{"compound": "argutite (germanium(IV) oxide)", "system": "V_Ge-H_i complex, charge -2, spin 1/2, about Cs symmetry, nucleus: Ge with 6 O at 1.86 to 1.92 Å, 1.92 Å from the atom with the most spin", "method": "r2SCAN on HSE06 geometries", "⁷³Ge quadrupolar coupling constant [MHz]": 12.0, "spin-up minus spin-down electron count in the atom's Voronoi cell [electrons]": -0.009}